Simulation summary

Crystal; System; Theory; Remark; Log10 of the reverse rate constant in s⁻¹ (250 °C)
bare W(110); "reaction HfCp2Cl2 → Hf(C5H5)2Cl* + Cl* (HfCp2Cl2 = dichlorobis(cyclopentadienyl)hafnium) at a full inhibitor layer of acetylacetone (enol) (bound by Hacac → C5H7O2* + ½ H2; 2.7 per nm²), 1.48 nm² cell, gas at 10 Pa"; transition-state theory on r²SCAN+rVV10; "not checked against measurements; a product has no bond to the surface, and might desorb; other bonds change too; the inhibitors move aside, over an unknown barrier; with estimated vibrations"; 11.5